[r2SCAN] missing oxygen atom near the interface of o-Hf₀.₅Zr₀.₅O₂(100) on a-SiO₂, in orthorhombic Hf₀.₅Zr₀.₅O₂, 3.0 Å from interface 2, at a mixed 2Hf/1Zr coordinated site (remark: one site in one model; the same calculation in HSE06 missed its lab check): (+2/+1) charge transition level above the VBM of orthorhombic Hf₀.₅Zr₀.₅O₂ = 3.42 eV